Simulation summary

Crystal; Symmetry; Case; Method; Remark; Near-Fermi-level density of states (DOS, window half-width ≈ 0.4 eV) [states/eV per atom]
AlB3P2Sb2; No. 35; neutral vacancy on the phosphorus sublattice, 32-atom cell; r2SCAN+D4; -; 0.132
NbTi3C4; No. 166; -; r2SCAN meta-GGA; -; 0.230
MoReS2Te2; No. 44; arsenic substitutional on sulfur (next to 2 Mo and 1 Re), 12.5% As; r2SCAN meta-GGA; doubtful: the average over energy may be far from the value at the Fermi level itself, and can even change the other way; 0.453
TiTaSi4; F222; Zr substituting for Ta, 16.7% Zr; DFT (PBE); -; 0.262
YGa2; No. 191; tin substitutional on gallium, 25% Sn; LDA (VWN); -; 0.361
ZrTiSi2; Pmc21; Hf substituting for Zr, 12.5% Hf; r2SCAN meta-GGA; -; 0.345
B2 YZn; No. 221; mercury substitutional on zinc, 1 in 16; SCAN; -; 0.763
Ag3Zn3Ge2; Pmm2; neutral Zn vacancy (site 2 of 2), 32-atom cell; r2SCAN meta-GGA; doubtful; 0.266